| Formula | Symmetry | System | Functional | Remark | Result |
|---|---|---|---|---|---|
| ScHf4Rh5 (101) surface | P4/mmm | 6.3 Å film | HSE06 | doubtful: it includes the strain energy of another functional's geometry | surface energy γ 2.11 J m-2 |
| Sr2Au4AgZn3 | C222 | - | r2SCAN+rVV10 | - | density of states within about 0.4 eV of the Fermi energy 0.365 states/eV per atom |
| ZrSnS4 | C2/c | sheet, 1 layer | HSE06+D3 | - | E_vac − E_CBM 5.51 eV |
| Sc4GeCBi | P21/m | point defect V_C^0, 28-atom cell, from the pure elements | PET-OMAD-S (machine-learned potential) | - | formation energy E_f 2.05 eV |